Formula & Symmetry & Method & Result \\
\hline
P$_{2}$SbSn$_{4}$ & R$\bar{3}$m & r2SCAN+rVV10 & per-atom electron population of the occupied Sn(5s) states 1.6; tin 5s band centre (filled states only, Fermi level at zero) -6.67 eV; per-atom electron population of the occupied Sn(5p) states 2.1; per-atom electron population of the occupied Sb(5s) states 1.6; antimony 5s band centre (filled states only, Fermi level at zero) -9.29 eV; per-atom electron population of the occupied Sb(5p) states 3.5 \\
RhRuScTa & F$\bar{4}$3m & r²SCAN & per-atom electron population of the occupied Sc(3d) states 1.8; scandium 3d band centre (filled states only, Fermi level at zero) -3.19 eV; per-atom electron population of the occupied Ta(5d) states 3.8; tantalum 5d band centre (filled states only, Fermi level at zero) -3.42 eV; per-atom electron population of the occupied Ru(4d) states 7.4; ruthenium 4d band centre (filled states only, Fermi level at zero) -3.16 eV \\
HgPbYb & P6$_{3}$/mmc & r²SCAN & per-atom electron population of the occupied Yb(5d) states 1.9; ytterbium 5d band centre (filled states only, Fermi level at zero) -3.63 eV; per-atom electron population of the occupied Yb(4f) states 13.8; ytterbium 4f band centre (filled states only, Fermi level at zero) -0.41 eV; per-atom electron population of the occupied Hg(5d) states 9.9; mercury 5d band centre (filled states only, Fermi level at zero) -7.82 eV \\
Bi$_{3}$CaO$_{13}$P$_{3}$ & P2$_{1}$/m & r²SCAN & per-atom electron population of the occupied Bi(6s) states 1.8; occupied Bi 6s band center relative to the valence band maximum -8.65 eV; per-atom electron population of the occupied Bi(6p) states 1.2; occupied Bi 6p band center relative to the valence band maximum -4.99 eV; per-atom electron population of the occupied P(3p) states 1.1; occupied P 3p band center relative to the valence band maximum -5.85 eV \\
C$_{11}$H$_{14}$N$_{2}$OS & P$\bar{1}$ & r2SCAN+rVV10 & per-atom electron population of the occupied C(2p) states 2.7; occupied C 2p band center relative to the valence band maximum -4.75 eV; per-atom electron population of the occupied H(1s) states 0.6; occupied H 1s band center relative to the valence band maximum -5.32 eV; per-atom electron population of the occupied O(2p) states 4.6; occupied O 2p band center relative to the valence band maximum -3.72 eV \\
La2Pd3CuSn4 & P-4m2 & r²SCAN & per-atom electron population of the occupied Cu(3d) states 9.7; copper 3d band centre (filled states only, Fermi level at zero) -3.01 eV; per-atom electron population of the occupied Sn(5s) states 1.4; tin 5s band centre (filled states only, Fermi level at zero) -7.65 eV; per-atom electron population of the occupied Sn(5p) states 2.8; tin 5p band centre (filled states only, Fermi level at zero) -2.82 eV \\
B2 CuY & - & r²SCAN & per-atom electron population of the occupied Y(4d) states 2.3; yttrium 4d band centre (filled states only, Fermi level at zero) -1.98 eV; per-atom electron population of the occupied Cu(3d) states 9.7; copper 3d band centre (filled states only, Fermi level at zero) -3.14 eV \\
Br$_{6}$NbRb & F$\bar{4}$3m & r2SCAN+rVV10 & per-atom electron population of the occupied Rb(4p) states 6.0; occupied Rb 4p band center relative to the valence band maximum -9.52 eV; per-atom electron population of the occupied Nb(4d) states 3.6; per-atom electron population of the occupied Br(4p) states 5.3; occupied Br 4p band center relative to the valence band maximum -1.68 eV \\
Co$_{5}$RhSc$_{6}$ & Cmmm & r²SCAN & per-atom electron population of the occupied Sc(3d) states 2.0; scandium 3d band centre (filled states only, Fermi level at zero) -1.87 eV; per-atom electron population of the occupied Co(3d) states 7.9; cobalt 3d band centre (filled states only, Fermi level at zero) -1.77 eV; per-atom electron population of the occupied Rh(4d) states 8.4; rhodium 4d band centre (filled states only, Fermi level at zero) -2.77 eV \\
As$_{4}$CeCs$_{2}$In$_{2}$ & C2/m & r2SCAN+rVV10 & per-atom electron population of the occupied Cs(5p) states 5.9; occupied Cs 5p band center relative to the valence band maximum -8.92 eV; per-atom electron population of the occupied Ce(5d) states 2.2; per-atom electron population of the occupied Ce(4f) states 1.1; occupied Ce 4f band center relative to the valence band maximum -0.49 eV; per-atom electron population of the occupied In(5s) states 1.0 \\
Ba2PtSb2 & C2/m & r2SCAN+rVV10 & per-atom electron population of the occupied Ba(5p) states 6.0; barium 5p band centre (filled states only, Fermi level at zero) -13.44 eV; per-atom electron population of the occupied Pt(5d) states 9.3; platinum 5d band centre (filled states only, Fermi level at zero) -2.81 eV; per-atom electron population of the occupied Sb(5s) states 1.7; antimony 5s band centre (filled states only, Fermi level at zero) -8.94 eV \\
GaIrPdSc & I$\bar{4}$m2 & r²SCAN & per-atom electron population of the occupied Ga(4s) states 1.2; gallium 4s band centre (filled states only, Fermi level at zero) -7.28 eV; per-atom electron population of the occupied Ga(4p) states 2.4; gallium 4p band centre (filled states only, Fermi level at zero) -3.79 eV \\